Calculated properties

crystal; symmetry; case; theory; result
W3MoC4; P-6m2; (11-20) surface, 4.3 Å film; r2SCAN; "mean distance to the closest neighbouring atom 2.078 Å; slab thickness d between the centres of the outermost atoms 2.718 Å; minimum atomic pair distance r_min 2.035 Å"
LaCrOSe2 (010); C2/m; 3.9 Å film; r2SCAN; "mean distance to the closest neighbouring atom 2.202 Å; slab thickness d between the centres of the outermost atoms 3.667 Å; minimum atomic pair distance r_min 1.897 Å"
HfAuAg (110); P4/mmm; 7.5 Å film; r2SCAN; "mean distance to the closest neighbouring atom 2.879 Å; slab thickness d between the centres of the outermost atoms 5.050 Å; minimum atomic pair distance r_min 2.851 Å"
Nb6Mn5Ru (001); Immm; 12.9 Å film; PBEsol; "mean distance to the closest neighbouring atom 2.559 Å; slab thickness d between the centres of the outermost atoms 10.90 Å; minimum atomic pair distance r_min 2.430 Å"
Mg6PtAg2 (10-10); P-3m1; 12.2 Å film; r2SCAN; "mean distance to the closest neighbouring atom 2.721 Å; slab thickness d between the centres of the outermost atoms 11.59 Å; minimum atomic pair distance r_min 2.623 Å"
Zr3Ti2Ag (110); P4/mmm; 6.5 Å film; r2SCAN; "mean distance to the closest neighbouring atom 2.915 Å; slab thickness d between the centres of the outermost atoms 4.392 Å; minimum atomic pair distance r_min 2.830 Å"
Pd8Al (001); I4/mmm; 3.9 Å film; r2SCAN; "mean distance to the closest neighbouring atom 2.573 Å; slab thickness d between the centres of the outermost atoms 2.144 Å; minimum atomic pair distance r_min 2.517 Å"
Bi3GaO6 (001); P2_1/c; 12.2 Å film; PBEsol; "mean distance to the closest neighbouring atom 2.070 Å; slab thickness d between the centres of the outermost atoms 11.92 Å; minimum atomic pair distance r_min 1.908 Å"
Mg4Y5Zn; P4/mmm; (101) surface, 10.8 Å film; r2SCAN; "mean distance to the closest neighbouring atom 3.153 Å; slab thickness d between the centres of the outermost atoms 10.98 Å; minimum atomic pair distance r_min 2.901 Å"
HfTiMoNi (110); F-43m; 8.8 Å film; r2SCAN; "mean distance to the closest neighbouring atom 2.600 Å; slab thickness d between the centres of the outermost atoms 6.756 Å; minimum atomic pair distance r_min 2.523 Å"
Ta3Mn (110); P4/mmm; 8.8 Å film; r2SCAN; "mean distance to the closest neighbouring atom 2.600 Å; slab thickness d between the centres of the outermost atoms 6.555 Å; minimum atomic pair distance r_min 2.467 Å"
Cs3Rb2I5; -; film with its surfaces parallel to the (100) planes, about 8 Å thick ({211} on the underlying cubic axes), with Tl for the outermost Cs; PBEsol; "mean distance to the closest neighbouring atom 3.344 Å; thickness excluding van der Waals radii 5.398 Å; nearest-neighbor distance between a substituted site and the rest of the film 3.232 Å"
Cd4Se3Te (11-20); R3m; 6.6 Å film; HSE06; "mean distance to the closest neighbouring atom 2.630 Å; slab thickness d between the centres of the outermost atoms 5.082 Å; minimum atomic pair distance r_min 2.584 Å"
MnAu8Cu2; -; (110) film, about 8 Å thick (on the ordered crystal's own axes), with Ag for the outermost Au; PBEsol; "mean distance to the closest neighbouring atom 2.661 Å; thickness excluding van der Waals radii 7.209 Å; nearest-neighbor distance between a substituted site and the rest of the film 2.727 Å"
Li2AuSn2; I41/amd; (001) surface, 19.6 Å film; r2SCAN; "mean distance to the closest neighbouring atom 2.720 Å; slab thickness d between the centres of the outermost atoms 17.86 Å; minimum atomic pair distance r_min 2.680 Å"
LaYPdCu (110); F-43m; 5.0 Å film; r2SCAN; "mean distance to the closest neighbouring atom 2.790 Å; slab thickness d between the centres of the outermost atoms 3.007 Å; minimum atomic pair distance r_min 2.772 Å"